RPBE run on Co(0001)-supported Mo6 cluster, lowest flat-lying form finished: closest Mo···Mo contact within the cluster = 2.25 Å, min. distance to a surface cobalt atom = 2.48 Å, sum of the Bader charges of the cluster atoms = 0.86 e, cluster net spin magnetic moment from Hirshfeld analysis = 0.5 μ_B, cluster/support interaction energy with the isolated cluster kept at its adsorbed geometry (positive for attraction) = 11.84 eV
LDA on rescaled PBEsol geometries run on nickel disilicide (335), fluorite structure, unreconstructed, terrace ending in a whole Si-Ni-Si layer, vicinal to (111), second lowest-energy edge termination in PBEsol at midway chemical potentials, whose least coordinated atom is Si with 5 neighbours, with 1 more Si atom per period than the crystal and its terraces would have (remark: not checked against measurements) finished: E_vac − EF = 4.78 eV
r²SCAN run on wurtzite AlN with Y on 16.7% of the cation sites, (0001) film at +1% biaxial strain, one quasi-random Al40Y8N48 cell (remark: not checked against measurements) finished: a-axis lattice parameter = 3.260 Å, lattice constant c = 5.043 Å
RPBE on rescaled rev-vdW-DF2 geometries run on O in place of one Rh atom 1.2 Å below the Rh(110) surface, O relaxes off the site (remark: the same calculation in rev-vdW-DF2 missed its lab check on pure metals; metastable, as the impurity lies lower away from the site) finished: formation energy of substitutional O on the Rh site relative to H2O(g) − H2(g) and Rh(s) = 1.95 eV, E_seg (vs. equivalent site 5.2 Å deep, negative when this site is preferred) = -1.79 eV
r2SCAN+rVV10 run on a free-standing (110) film of 6 cation layers cut from tetragonal (P42/nmc) ZrO2, indexed on a 3.6 × 3.6 × 5.2 Å cell, with 1 × (O added as a peroxide) on each face per 26 Å² cell (remark: not checked against measurements) finished: bulk energy of the parent phase with respect to monoclinic P21/c bulk = 60.9 meV per cation
transition-state theory on r2SCAN+rVV10 run on amorphous SiO2 with 4.1 OH per nm², reaction C2H2N3* + H* → triazole at a full inhibitor layer of 1,2,4-triazole (bound by triazole + OH* → C2H2N3* + H2O; 3.4 per nm²), 1.45 nm² cell (remark: this method missed its lab check on layers' densities and losses; a lower path may exist; one patch of a glass that a learned potential made; the products lie above the transition state; the slab has a lower form) finished: Arrhenius parameter Ea for the forward rate constant at 250 °C = 1.00 eV, log₁₀(Af/s⁻¹) at 250 °C = 12.6, base-10 logarithm of the forward rate constant in s⁻¹ at 250 °C = 3.0
ωB97M-V//ωB97X-D3(BJ) run on dissociative electron capture by BH(NH2) in the gas phase giving BH + NH2⁻ (remark: not checked against measurements) finished: thermochemical threshold at 0 K = 4.34 eV
transition-state theory on r2SCAN+rVV10 run on clean Ru(0001) surface, reaction [C5H6O2]H* + Hf(OtBu)4 → [C5H6O2]Hf(OtBu)3* + tBuOH (Hf(OtBu)4 = tetrakis(tert-butoxo)hafnium) at a full inhibitor layer of acetylacetone (enol) (bound by Hacac → C5H7O2* + ½ H2; 2.5 per nm²), 1.57 nm² cell, gas at 10 Pa (remark: not checked against measurements; with estimated vibrations) finished: common logarithm of k_des in s⁻¹ for the volatile product at 250 °C = 4.0, decadic logarithm of the reaction probability per incident molecule at 250 °C = -10.9
HSE06 ΔSCF on r2SCAN+rVV10 geometries run on amorphous HfO2 with 6.7 OH per nm², N atom (bonded to 3 C, and to Hf of the surface) of intact adsorbed NEt3, coverage 0.84 per nm² (remark: not checked against measurements; one small patch, and a learned potential made the glass) finished: core-level N 1s binding-energy shift (relative to N bonded to 3 C in gaseous NEt3) = -0.26 eV
a collision-limit estimate on r2SCAN-D4//PBE0-D3(BJ) run on gas-phase reaction SnF3(OH) → SnF2(OH) + F (remark: not checked against measurements) finished: log10 of an upper bound on the high-pressure rate constant in s⁻¹ at 200 °C = -31.6, log10 of an upper bound on the high-pressure rate constant in s⁻¹ at 300 °C = -23.0, log10 of an upper bound on the high-pressure rate constant in s⁻¹ at 400 °C = -17.0
ωB97M-V//ωB97X-D3(BJ) run on the gas-phase dissociative ionization e⁻ + InMe(OH)2 → In(OH)2 + CH3⁺ + 2 e⁻ (remark: not checked against measurements) finished: thermochemical threshold at 0 K = 12.43 eV
CCSD(T)//ωB97X-D3(BJ) run on the gas-phase dissociative ionization e⁻ + SiMe(SH) → Si(SH) + CH3⁺ + 2 e⁻ (remark: not checked against measurements) finished: thermochemical threshold at 0 K = 12.86 eV
r²SCAN run on ZB gallium monoarsenide, B_{As} defect, charge 0, atom: Ga with 1 B at 2.09 Å and 3 As at 2.49 to 2.51 Å, 2.1 Å from the defect finished: Ga Bader charge q (ground state) = 0.60 e, Bader charge difference Δq of Ga (defective minus pristine crystal) = -0.07 e
ωB97X-D3(BJ) run on gaseous Zr(NMe2)2(OH), name: bis(dimethylamido)(hydroxo)zirconium finished: zero-point vibrational energy = 4.784 eV
r²SCAN run on low-density amorphous InGaZnO4 (5.53 g/cm³), O atom (bonded to 2 Ga and 1 Zn; 3.64 Å from the defect) at interstitial H (charge -1; as H on metal; nearest metals Zn at 1.6 Å, Zn at 1.7 Å, In at 2.3 Å, Ga at 3.3 Å and Zn at 3.5 Å) (remark: not checked against measurements; a learned potential made the glass; usually not the lowest form at this charge; without the cell's charged background, about 0.2 eV higher per unit of positive charge; with the core hole its sign may differ) finished: O 1s binding energy shift in the initial-state approximation, relative to the O mean in the pristine film = 0.31 eV, initial-state contribution to the O 1s binding energy shift, referenced to the same atom with no defect present = 0.00 eV
HISS run on Si DB (SiO2≡Si•) near the SiO2/strained Si0.75Ge0.25(110) interface (Si0.75Ge0.25 lattice-matched to Si), 1.4 Å into the amorphous SiO2 from interface 1, Fermi level at the VBM of Si0.75Ge0.25, against H2 molecules (remark: one site in one model; not checked against measurements) finished: E^f (q = +1), H-passivated site as reference = 1.13 eV, E^f (q = 0), H-passivated site as reference = 1.62 eV, E^f (q = -1), H-passivated site as reference = 3.21 eV
r²SCAN run on diamond-cubic Ge [Fd-3m], N on Ge's site next to S on Ge's site, at the measured lattice, charge +1, atom: S with 3 Ge at 2.40 Å, part of the defect finished: S Bader charge q (ground state) = -0.74 e
transition-state theory on r2SCAN+rVV10 run on bare TiN(100) surface, reaction [C4H9O3P]H* + Hf(NMe2)4 → [C4H9O3P]Hf(NMe2)3* + HNMe2 (Hf(NMe2)4 = tetrakis(dimethylamido)hafnium) at a full inhibitor layer of butylphosphonic acid (bound by BuPO3H2 → PC4H10O3* + ½ H2; 5.6 per nm²), 1.78 nm² cell, gas at 10 Pa (remark: not checked against measurements; from a constrained structure, not a true saddle; its electronic state is in doubt; the final products' energy is unknown; with estimated vibrations) finished: common logarithm of the net per-site reaction rate in s⁻¹ at 150 °C, competition from other reactions ignored = -77.6, common logarithm of the net per-site reaction rate in s⁻¹ at 250 °C, competition from other reactions ignored = -64.2, common logarithm of the net per-site reaction rate in s⁻¹ at 350 °C, competition from other reactions ignored = -55.0
r2SCAN-D4//ωB97X-D3(BJ) run on gas-phase ion-pair formation e⁻ + nPrSH → C2H5⁺ + CH2SH⁻ + e⁻, parent molecule: 1-propanethiol (remark: not checked against measurements) finished: thermochemical threshold at 0 K = 10.97 eV
PBEsol on r2SCAN geometries run on added Be atom in a-W2N, relaxed from the largest voids, mean over sites (remark: the same calculation in r2SCAN missed its lab check; a learned potential made the glass; the glass settled further at some sites; single hops understate the barrier to diffusion) finished: activation energy of the lowest-barrier elementary jump = 0.92 eV, saddle-point energy of the lowest-barrier hop relative to bulk Be = 0.35 eV
RPBE//rev-vdW-DF2 run on conversion of adsorbed TiF2 and adsorbed hydrogen into adsorbed TiF and adsorbed HF on Si/Ti-terminated Ti5Si3(0001) (remark: its magnetic state may differ from rev-vdW-DF2's; the program warned about an electronic state) finished: energy barrier measured from the isolated adsorbed reactants = 2.96 eV
r2SCAN + Landauer transport run on sigma-3 [1-10] tilt boundary joining the (11-1) plane of one bcc Ta grain to the (-1-15) plane of the other (remark: this method missed its lab check; may not be converged) finished: ASR (area-specific resistance) = 0.476 fΩ m², average reflection probability R for electrons incident from the (11-1) grain = 44.5 %, average reflection probability R for electrons incident from the (-1-15) grain = 46.1 %, specific Landauer conductance (per unit area) = 0.9506 ×10¹⁵ S/m²
r²SCAN run on amorphous ternary oxide containing indium and gallium in a mole ratio of 1 to 1, O atom (bonded to 1 In and 2 Ga; 1.85 Å from the defect) at interstitial H (charge +1; as a hydroxyl; nearest metals In at 2.6 Å, Ga at 2.8 Å, In at 2.8 Å, Ga at 3.0 Å and Ga at 3.0 Å) (remark: such values missed their lab check; a learned potential made the glass) finished: oxygen-17 quadrupolar coupling C_Q = 3.50 MHz, EFG asymmetry parameter η = 0.49
r²SCAN run on added Cu atom in a-Sc2O3, charge 0, mean over cells (remark: a learned potential made the glass; charge or spin leaves the guest in some cells) finished: Bader net charge qB of Cu at the top of the migration barrier = 0.62 e, total magnetisation at the diffusion saddle point = 1 μ_B, distance from Cu to its nearest atom at the transition state of migration = 1.95 Å, E_strain of the glass (transition state of migration) = 1.87 eV
r2SCAN+rVV10 run on H-terminated Si0.5Ge0.5(100)-(2×1) surface with one H per dimer atom, etch step (*Ge)(*GeH)(*Si)SiH + Cl2(g) → (*Ge)(*Si)SiHCl + *GeHCl (Cl2 breaking the Si-Ge dimer bond), at a site where one Si atom starts bonded to H at 1.49, Si at 2.36, Ge at 2.40, Ge at 2.45 Å, 1.22 nm² cell (remark: one random arrangement of the alloy) finished: ΔE_ZPE for the barrier measured from the adsorbed state = 0.00 eV, difference in zero-point vibrational energy between the transition state and the separated reactants = 0.00 eV, ΔZPE of adsorption before reaction = 0 eV, ZPE(product) − ZPE(separated reactants) = 0.05 eV
r2SCAN+rVV10 run on single Ca atom on unsupported monolayer hexagonal BN with a six-atom ring hole passivated by 6 H, one per rim atom, where it lands, in a periodic sheet of 72 atoms finished: E_HOMO vs. vacuum level on the side with the atom = -3.43 eV, absolute LUMO level on the vacuum scale, atom side = -2.01 eV
harmonic transition-state theory on RPBE//rev-vdW-DF2 run on reaction Co(acac)2* → Co(acac)* + acac* on Al/Co-terminated CoAl(110) precovered with 5.0 CH3 per nm², 1.6 nm² cell, acac: acetylacetonate (remark: may include the slab's own magnetism; the layer rearranges into a higher form than its reference, and a lower one may exist; getting through the layer probably has a higher barrier; only an estimate, as no saddle converged; may be too fast, as any rise to the separated fragments isn't counted) finished: decadic logarithm of the reactive sticking coefficient at 300 °C in the absence of blocking by the layer = -22.1
r2SCAN+rVV10 run on wurtzite Al0.75Sc0.25N with Ga on 16.7% of the cation sites, stress-free, one quasi-random Al28Sc12Ga8N48 cell, lowest unconstrained path found for polarization reversal in 48 formula units (remark: not checked against measurements) finished: barrier height for polarization switching = 79.9 meV per formula unit
r²SCAN run on amorphous 1:3:2 indium-gallium-zinc oxide, Ga atom (with a share of the trapped electrons; neighbours O at 1.94, 1.97 and 1.98 Å; nearest metal Zn at 2.46 Å; 1.47 Å from the defect) at an O vacancy (charge 0; the missing O was bonded to 1 In, 1 Ga and 2 Zn; nearest metals Ga at 1.5 Å, Zn at 1.5 Å, Zn at 2.3 Å, In at 2.7 Å and Ga at 3.4 Å) (remark: not checked against measurements; a learned potential made the glass; with the core hole its sign may differ) finished: Ga 1s binding energy shift in the initial-state approximation, relative to the Ga mean in the pristine film = 0.32 eV, initial-state contribution to the Ga 1s binding energy shift, referenced to the same atom with no defect present = -0.26 eV
r2SCAN ΔSCF on r2SCAN+rVV10 geometries run on bare Si(100), with buckled dimers (p(2×2)), C atom (in C2H6Ga; bonded to 3 H and Ga; one of 2 alike) of reacted GaMe3 (split into C2H6Ga (on Si) and CH3 (on Si)), coverage 0.85 per nm² (remark: not checked against measurements; other products may be lower) finished: C 1s core-level shift relative to C bonded to 3 H and Ga in gas-phase GaMe3 = -0.71 eV, initial-state part of the C 1s shift (relative to C bonded to 3 H and Ga in gaseous GaMe3) = 0.97 eV, final-state (screening) part of the C 1s shift (relative to C bonded to 3 H and Ga in gaseous GaMe3) = -1.68 eV
binary-encounter-Bethe (BEB) theory on Hartree-Fock orbitals with an ωB97M-V threshold run on gaseous PH2(SiMe3), name: (trimethylsilyl)phosphine (remark: not checked against measurements) finished: peak total electron-impact ionisation cross-section = 16.3 Å², electron energy at the peak of the ionisation cross section = 67 eV
transition-state theory on rev-vdW-DF2//r2SCAN+rVV10 run on amorphous Si3N4 with 4.3 NH2 and 4.3 NH per nm², isopropanol adsorbed, 1.16 nm² cell (remark: not checked against measurements; one patch of a glass that a learned potential made; the slab has a lower form) finished: Arrhenius Ea for molecular desorption at 250 °C = 0.74 eV, log10 of the first-order rate constant for molecular desorption in s⁻¹ at 150 °C = 8.0, log10 of the first-order rate constant for molecular desorption in s⁻¹ at 250 °C = 9.7, log10 of the first-order rate constant for molecular desorption in s⁻¹ at 350 °C = 10.9, log10 of the first-order rate constant for molecular desorption in s⁻¹ at 450 °C = 11.7